Y3Au2In (space group P4/mmm) was studied in SevenNet-0 (machine-learned potential), where its volume equals 24.8 Å³/atom.
Within TM, Pd3Si2 (space group R-3m) ((0001) plane strained biaxially by +1.2%) is found to have a volume of 14.2 Å³/atom.